Simulation summary

Q: What does HSE06 hybrid DFT give for a regular As-As bond near the Al₂O₃/As-terminated GaAs(001) interface (1.5 Å into the GaAs from interface 2, the lower As-terminated (001) face of GaAs against Al2O3, total charge 0, reaction: among the atoms of As-As + H2, a step that breaks As-As, As-H, As-H, O-Al and Al-H and forms As-H, As-H and As-H) (remark: one path at one site in one model; a more direct path may be much lower; an end point may not be fully relaxed; more than one step, with one saddle converged; r2SCAN's zero-point terms may not suit the hybrids; not checked against measurements)?
A: The energy of the transition state relative to the neutral site alone and H2 in the gas is 1.09 eV.

Task: estimate the r2SCAN meta-GGA result for V_O near the HfO₂/Si(001) interface (6.5 Å into the amorphous HfO2 from interface 1, the upper (001) face of Si against HfO2, total charge 0, reaction: the O vacancy + H2 → 2 H on its cations) (remark: one path at one site in one model; the H2 is bound to the site; a doubtful saddle; no saddle lies above both ends; not checked against measurements).
Answer: energy of the transition state relative to the neutral site alone and H2 in the gas 0.66 eV